r2SCAN+U predicts that CaMn2PdO6 (Cmmm) has a maximum local moment m_max of 2.73 μB, a saturation magnetisation μ_0M_s of 0.00 T and a magnetic energy difference ΔE = E_other − E_FM (lowest-energy other order) of -1 meV per magnetic atom. r2SCAN meta-GGA gives NiFeSe4 (P21/c) a maximum local moment m_max of 1.16 μB, a saturation magnetisation μ_0M_s of 0.00 T and a magnetic energy difference ΔE = E_other − E_FM (lowest-energy other order) of -79 meV per magnetic atom.